Q: What does r2SCAN+rVV10 give for samarium ytterbium zinc antimonide (Sm16YbZn7Sb32) (No. 121)?
A: The density is 7.53 g/cm³, the energy above competing phases is 45 meV/atom and the states at Fermi level is 0.42 per eV per atom.

Q: What does r²SCAN give for cubic perovskite BaPaO3?
A: The density is 7.64 g/cm³, the energy above competing phases is 57 meV/atom and the cohesive energy is 6.84 eV/atom.

Task: estimate the HSE result for barium chromium tin sulfide (Ba17Cr12SnS36) (No. 1).
Answer: density 4.49 g/cm³ and energy above competing phases 52 meV/atom

Q: What does r²SCAN give for B2 HoRh?
A: The density is 11.45 g/cm³, the energy above competing phases is -102 meV/atom and the states at Fermi level is 0.41 per eV per atom.

Q: What does r²SCAN give for MgCoNi intermetallic (No. 38)?
A: The density is 6.03 g/cm³, the energy above competing phases is 27 meV/atom, the cohesive energy is 3.77 eV/atom and the states at Fermi level is 0.62 per eV per atom.

Task: estimate the r2SCAN+rVV10 result for Pb2Se5 (P1).
Answer: density 6.95 g/cm³, energy above competing phases 88 meV/atom and cohesive energy 3.11 eV/atom

Task: estimate the r²SCAN result for Ba7B4S13 (No. 15).
Answer: density 3.75 g/cm³, energy above competing phases -15 meV/atom and cohesive energy 4.97 eV/atom

Task: estimate the vdW-DF3-opt2 result for palladium selenide (Pd2Se3) (No. 59).
Answer: density 6.35 g/cm³, energy above competing phases 63 meV/atom and states at Fermi level 0.13 per eV per atom

Task: estimate the r2SCAN+rVV10 result for lanthanum bismuth telluride (LaBi3Te6) (No. 11).
Answer: density 7.14 g/cm³ and cohesive energy 3.34 eV/atom

Q: What does r2SCAN0 give for Ag8Bi7NbF32 (I4/mmm)?
A: The density is 7.09 g/cm³ and the energy above competing phases is 80 meV/atom.

Task: estimate the r2SCAN+U result for BaFe2O(PO4)2 (No. 62).
Answer: density 3.99 g/cm³ and energy above competing phases 24 meV/atom

Task: estimate the r2SCAN+rVV10 result for ScSeS (No. 12).
Answer: density 4.06 g/cm³, energy above competing phases 116 meV/atom and cohesive energy 4.98 eV/atom

Task: estimate the r2SCAN+rVV10 result for Li2PdSn intermetallic (No. 225).
Answer: density 6.64 g/cm³, cohesive energy 3.23 eV/atom and states at Fermi level 0.292 per eV per atom

Task: estimate the r2SCAN+rVV10 result for MgCdZn2S4 (Pc).
Answer: density 3.83 g/cm³, energy above competing phases 22 meV/atom and cohesive energy 3.44 eV/atom

Task: estimate the r2SCAN+rVV10 result for strontium tin telluride (SrSn3Te4) (No. 166).
Answer: density 5.95 g/cm³, energy above competing phases 38 meV/atom and cohesive energy 3.48 eV/atom

Q: What does r2SCAN+U give for zinc vanadium oxide (Zn2V4O9) (No. 15)?
A: The density is 5.13 g/cm³ and the energy above competing phases is 42 meV/atom.

Q: What does r²SCAN give for lanthanum vanadium nitride (LaVN3) (No. 1)?
A: The density is 5.98 g/cm³, the energy above competing phases is 52 meV/atom and the cohesive energy is 5.85 eV/atom.

When ZrS2 (P-3m1) is measured, the density is 3.87 g/cm³ (C6 (CdI2 type), 298 K).
Q: What does optB86b-vdW give for 1T-zirconium(IV) sulfide?
A: The density is 3.83 g/cm³ and the energy above competing phases is -40 meV/atom.

Q: What does r²SCAN give for vanadium silicide (VSi) (No. 166)?
A: The density is 4.48 g/cm³, the cohesive energy is 4.67 eV/atom and the states at Fermi level is 0.572 per eV per atom.

Q: What does r2SCAN+rVV10 give for Fe4Co5 intermetallic (No. 139)?
A: The density is 8.53 g/cm³, the energy above competing phases is 52 meV/atom, the cohesive energy is 5.10 eV/atom and the states at Fermi level is 0.61 per eV per atom.

Q: What does r²SCAN give for EuPb intermetallic (No. 123)?
A: The density is 9.58 g/cm³, the cohesive energy is 3.24 eV/atom and the states at Fermi level is 0.44 per eV per atom.

Q: What does r2SCAN+rVV10 give for AgIn31Sn16S16 (P2)?
A: The density is 5.22 g/cm³, the energy above competing phases is 95 meV/atom and the cohesive energy is 3.24 eV/atom.

Q: What does r²SCAN give for HfV2Ga4 intermetallic (No. 139)?
A: The density is 8.65 g/cm³, the energy above competing phases is -41 meV/atom, the cohesive energy is 4.31 eV/atom and the states at Fermi level is 0.17 per eV per atom.

Q: What does r²SCAN give for Cu3FeSe4 (P-43m)?
A: The density is 5.53 g/cm³, the energy above competing phases is 3 meV/atom, the cohesive energy is 3.60 eV/atom and the states at Fermi level is 0.38 per eV per atom.

Q: What does r2SCAN+rVV10 give for orthorhombic zinc silicon nitride (No. 33)?
A: The density is 4.94 g/cm³, the energy above competing phases is -212 meV/atom and the cohesive energy is 5.05 eV/atom.

Q: What does r2SCAN+rVV10 give for Y5Ni2Bi intermetallic (No. 140)?
A: The density is 6.48 g/cm³, the energy above competing phases is 21 meV/atom, the cohesive energy is 4.74 eV/atom and the states at Fermi level is 0.83 per eV per atom.

When Bi (R-3m) is measured, the density is 9.8 g/cm³ (rhombohedral, 298 K).
Task: estimate the r2SCAN+D4 result for rhombohedral bismuth.
Answer: density 9.66 g/cm³ and states at Fermi level 0.079 per eV per atom

Task: estimate the r2SCAN+rVV10 result for niobium indium tin sulfide (NbIn31Sn16S16) (No. 1) (no spin).
Answer: density 5.21 g/cm³ and cohesive energy 3.28 eV/atom

Task: estimate the r²SCAN result for neodymium platinum boride (NdPt3B) (No. 99).
Answer: density 14.98 g/cm³, energy above competing phases -40 meV/atom and states at Fermi level 0.12 per eV per atom

Q: What does r2SCAN+rVV10 give for VZnGa2 (P4/mmm) (no spin)?
A: The density is 7.65 g/cm³, the cohesive energy is 3.30 eV/atom and the states at Fermi level is 0.595 per eV per atom.

Task: estimate the r²SCAN result for hafnium tin oxide (HfSn2O6) (No. 60).
Answer: density 7.86 g/cm³, energy above competing phases 24 meV/atom and cohesive energy 5.81 eV/atom

Q: What does r²SCAN give for Ca3PdCu intermetallic (No. 11)?
A: The density is 3.71 g/cm³, the energy above competing phases is 23 meV/atom, the cohesive energy is 3.20 eV/atom and the states at Fermi level is 0.44 per eV per atom.